DFT results

1. ordered Cd0.5Zn0.5Sn0.5Ge0.5O3 in R3: PBE+D3(BJ) (remark: doubtful: it includes the strain energy of another functional's geometry) ΔE_mix vs. R3 CdZnSn2O6 and R3 CdZnGe2O6 14.47 meV/atom